Calculated properties

We ran r2SCAN+SOC on the (110) surface of Sr3CaZn2 [P4mm] (10.9 Å film) (remark: doubtful: it includes the strain energy of another functional's geometry) and found that its γ_surf is 0.50 J m-2.
We ran r2SCAN+SOC on the (100) surface of In4AlPSb4 [Imm2] (8.9 Å thick film) (remark: doubtful: it includes the strain energy of another functional's geometry) and found that its γ_surf is 0.44 J m-2.
When the (11-20) surface of YScSe2 (yttrium scandium selenide) [R3m] (7.6 Å thick film) is calculated with PET-OMat-S (machine-learned potential), the γ_surf is 0.84 J m-2.
When the (10-11) surface of MnNiSe3 (manganese nickel selenide) [R-3] (10.1 Å thick film) is calculated with PBEsol, the γ_surf is 0.74 J m-2.
When the (001) surface of PuB12 (plutonium boride) [Fm-3m] (11.1 Å thick film) is calculated with PBEsol+SOC, the γ_surf is 4.08 J m-2.
We ran r²SCAN on the (100) surface of intermetallic WRuNi2 [I-4m2] (7.4 Å thick film) and found that its γ_surf is 3.10 J m-2.
We ran PBEsol on the (11-20) surface of Pt2Zn4AlSi (platinum zinc aluminum silicide) [P-6m2] (8.4 Å thick film) and found that its γ_surf is 1.34 J m-2.
When the (100) surface of intermetallic Co2NiAl [I-4m2] (7.3 Å thick film) is calculated with HSE06 (remark: doubtful: it includes the strain energy of another functional's geometry), the γ_surf is 1.74 J m-2.
We ran HSE06 on the (10-10) surface of Zr2Ni4ZnAl [P-3m1] (7.0 Å film) (remark: doubtful: it includes the strain energy of another functional's geometry) and found that its γ_surf is 2.32 J m-2.
We ran LDA on the (110) surface of ZnTiO3 (zinc titanium oxide) [P-1] (11.7 Å thick film) and found that its γ_surf is 1.18 J m-2.
When the (110) surface of intermetallic ScAuZnAl [F-43m] (9.1 Å thick film) is calculated with HSE06 (remark: doubtful: it includes the strain energy of another functional's geometry), the γ_surf is 1.09 J m-2.
We ran HSEsol on the (010) surface of IrSiTe [P21/c] (9.4 Å thick film) (remark: doubtful: it includes the strain energy of another functional's geometry) and found that its γ_surf is 1.69 J m-2.